DFT results

With r²SCAN+rVV10, we obtain for Na_i in α-antimony telluride a nearest-neighbor Na-Te distance (charge state +1) of 3.00 Å.